We ran HSE06 on r2SCAN geometries on a Ga atom (bonded to 4 O; 3.24 Å from the defect) at an O vacancy holding one H (charge -1; as H on metal; the missing O was bonded to 2 In, 1 Ga and 1 Zn; nearest metals In at 1.6 Å, In at 2.0 Å, Zn at 2.2 Å, Ga at 3.3 Å and Ga at 3.4 Å) in amorphous InGaZnO4 (remark: such values missed their lab check; a learned potential made the glass; metals trap two of the electrons, and in HSE06 such forms are almost never as stable as charge +1) and found that its C_Q (e²qQ/h) of ⁷¹Ga is 26.0 MHz.
When a Ga atom (with a share of the trapped electrons; neighbours O at 1.93, 1.93 and 1.94 Å; nearest metal Ga at 2.46 Å; 1.14 Å from the defect) at an O vacancy (charge 0; the missing O was bonded to 3 Ga; nearest metals Ga at 1.1 Å, Ga at 1.7 Å, Ga at 2.6 Å, Ga at 3.1 Å and Ga at 3.5 Å) in amorphous Ga2O3 is calculated with HSE06 on r2SCAN geometries (remark: such values missed their lab check; a learned potential made the glass), the C_Q (e²qQ/h) of ⁷¹Ga is -17.1 MHz and the electric field gradient asymmetry parameter is 0.52.